Calculated properties

gas-phase dissociative electron attachment e⁻ + Bi(vinyl) → Bi + C2H3⁻; CCSD(T)//ωB97X-D3(BJ) (remark: not checked against measurements); thermochemical threshold at 0 K: 1.36 eV
clean TiN(100), RuO4 adsorbed on a full inhibitor layer of ethanethiol (bound by EtSH → C2H5S* + ½ H2; 5.0 per nm²), surface cell area 1.78 nm², p = 10 Pa; transition-state theory on r2SCAN+rVV10 (remark: not checked against measurements; the adsorbed precursor is ionized, so this holds only at about one per cell; with estimated vibrations); log10(θ) at adsorption-desorption equilibrium for the intact molecule, 250 °C, reactions ignored: -5.3
Si (elemental silicon), germanium–silicon complex (Ge_Si–Si_i), charge -1, spin 1/2, about Cs symmetry, nucleus: Si with 4 Si at 2.33 to 2.35 Å, 3.99 Å from the atom with the most spin, mean of 2 alike; r2SCAN on HSE06 geometries (remark: probably depends on the cell's size; sensitive to the k-mesh); spin-up minus spin-down electron count in the atom's Voronoi cell: 0.009 electrons
InN (indium mononitride), phosphorus substitutional on nitrogen (P_N), defect charge q = 0, n_def = 1 × 10^20 cm^-3, orientation-averaged; HSE06 (partly with r2SCAN force constants) + T-matrix and Boltzmann transport (remark: the same calculation in r2SCAN missed its lab check); phonon thermal conductivity degradation (T = 300 K): 42 %; defect-induced thermal resistivity at 300 K: 5.4 m K/kW
anatase TiO2(101) after fluorination to 10.3 F nm⁻², reaction Ti* + 4 F* + 3 Sn(acac)2(g) → Ti vacancy + TiF(acac)3(g) + 3 SnF(acac)(g) at a top Ti atom (originally bonded to 4 O and 2 F), cell area 1.16 nm²; HSE06-D3(BJ)//r2SCAN+rVV10 (remark: r2SCAN+rVV10 missed its lab check on which materials etch); ΔE_overall per atom removed: 3.81 eV
reaction Ru(CH3C(CH)CHC(CH2)CH3)(dmpd)* → Ru(dmpd)* + CH3C(CH)CHC(CH2)CH3* on Ru(0001), dmpd: 2,4-dimethylpentadienyl; rev-vdW-DF2; r(Ru···C) of the scissile bond in the transition structure: 2.62 Å; magnitude of the TS imaginary frequency with the slab atoms held fixed: 84 cm-1; net Bader charge of the adsorbate at the transition state: -0.87 e; ZPE(TS) − ZPE(reactant state): 0.02 eV
Si3N4 (trisilicon tetranitride), N primary knock-on atom (PKA), β-Si3N4, PKA off the threefold axes and bonded to 3 Si, 182-atom supercell, 0 K, recoil direction [-0.5 1 -0.5 -0.02], 62° from the direction to a bonded neighbor, impact parameter 0.0 Å with the N atom 4.8 Å ahead, single trajectory, PKA energy 29.7 eV; PBEsol on r2SCAN geometries (remark: not checked against measurements); trajectory maximum of E_pot − E_pot(perfect crystal): 23.24 eV
single Sb atom on free-standing monolayer 1H-WSe2 with a single W vacancy; r2SCAN+rVV10 (remark: not checked against measurements; assumes that the spin changes freely; leaving the opening costs more); permeation barrier across the sheet, referenced to the lowest-energy site: 2.52 eV
gaseous HfCpCl2, name: dichloro(cyclopentadienyl)hafnium; ωB97M-V//ωB97X-D3(BJ); Hf 5d character of the vertically ionized orbital: 67 %; Hf 6s character of the vertically ionized orbital: 22 %; C 2p character of the vertically ionized orbital: 5 %; vacated-MO fraction outside the free atoms' occupied AO shells (vertical ionization): 6 %; RMS radius of the orbital vacated by vertical ionization: 1.6 Å
gas-phase dissociation CoCp(OH2)⁺ → CoCp⁺ + H2O; ωB97M-V//ωB97X-D3(BJ) (remark: not checked against measurements); fragmentation energy at 0 K: 1.68 eV
NiAl in Pm-3m, step along [011] on the Al-ended (100) surface, unreconstructed, one layer high, from the vicinal (3 -1 1) surface with terraces 6.1 Å wide, lowest-energy edge termination in PBEsol at midway chemical potentials, whose least coordinated atom is Al with 7 neighbours, with 1 fewer Al atom per period than the crystal and its terraces would have, for the Al atom with 7 neighbours within 2.98 Å; PBEsol; outward displacement from the bulk position normal to the vicinal surface: -0.11 Å; average relative bond-length change Δd/d_bulk: -2.3 %
amorphous In-Ga-Zn oxide (In:Ga:Zn = 2:2:1), O atom (bonded to 3 In; 2.58 Å from the defect) at interstitial H (charge -1; as H on metal; nearest metals Zn at 1.9 Å, In at 1.9 Å, In at 2.1 Å, In at 3.2 Å and In at 3.3 Å); r²SCAN (remark: not checked against measurements; a learned potential made the glass; usually not the lowest form at this charge; without the cell's charged background, about 0.2 eV higher per unit of positive charge; with the core hole its sign may differ); initial-state O 1s core-level binding energy shift relative to the O average in the defect-free film: -0.76 eV; O 1s binding energy shift without final-state effects, relative to the same atom in the absence of the defect: -0.13 eV